[CHGNet 0.3.0 (machine-learned potential)] MoHfTi2C4 (C2/m): volume = 11 Å³ per atom
[HSE06] CdSiO3 (P21/c), -1% strain applied along the [010] axis: electron effective mass = 0.39 electron masses